First-principles data

[HISS] BaIrO3 [P63mc] (remark: doubtful): calculated band gap = 0.29 eV [experiment: BaIrO3 (9R, C2/m): optical gap 0.15 eV (single crystal, approximate, gap opening below the 180 K magnetic transition)]
[MS-B86bl] Au3InSb2 [I4/mmm], (110) surface, 11.2 Å film: calculated band gap = 0.00 eV
[r2SCAN+D3(BJ)-ATM] Sn4GeS4Se6 [Cm, monoclinic], nanosheet, thickness 1 layer: calculated band gap = 0.95 eV
[HISS] KSrRhH6 [F-43m, cubic], (110) slab, slab thickness = 5.4 Å: calculated band gap = 4.98 eV